Compound & Case & Functional & Remark & Result \\
\hline
α-quartz SiO2(0001) with 9.7 OH per nm² before adsorption, all in geminal Si(OH)2 pairs, after taking up 1.4 HCl per nm² & reaction HCl(g) → HCl(surface, split or whole), 1.44 nm² cell & (RPA+rSE)@PBEsol//r2SCAN+rVV10 & not checked against measurements & mean energy change of the reaction on going from zero to this coverage -0.21 eV \\
amorphous oxide of Ga and Zn in the atomic ratio 2:1 & Zn atom (neighbours O at 1.95, 1.96, 1.97, 2.11 and 2.50 Å; nearest metal Zn at 2.90 Å; 4.11 Å from the defect) at an O vacancy (charge +1; the missing O was bonded to 2 Ga and 2 Zn; nearest metals Ga at 1.8 Å, Zn at 2.1 Å, Ga at 2.4 Å, Zn at 2.5 Å and Ga at 3.4 Å) & r2SCAN & not checked against measurements; a learned potential made the glass; the isotropic part lacks core polarization; this form is never the stable one in HSE06 & isotropic ⁶⁷Zn hyperfine coupling constant 14.4 MHz; ⁶⁷Zn hyperfine principal value (smallest in magnitude) 13.5 MHz; ⁶⁷Zn hyperfine tensor eigenvalue of second-largest magnitude 13.8 MHz; principal ⁶⁷Zn hyperfine coupling constant of largest magnitude 15.8 MHz \\
amorphous oxide of In and Ga in the atomic ratio 1:1 & O atom (bonded to 2 In and 2 Ga at 1.98 to 2.10 Å), defect-free, quenched sample 2 & r2SCAN & such values missed their lab check; a learned potential made the glass & ¹⁷O quadrupole coupling C_Q (eQV_zz/h) -1.79 MHz; electric field gradient asymmetry parameter 0.74 \\
reaction of Si(NH2)3(NHSi(NH2)3) with HF in water to yield SiF(NH2)3 and Si(NH2)4 & undissociated molecules at 1 mol/L in pure water, no explicit solvent & ωB97M-V/C-PCM//B3LYP-D4 & checked against only a few measurements & G(products) − G(reactants) at 25 °C -91.3 kJ/mol \\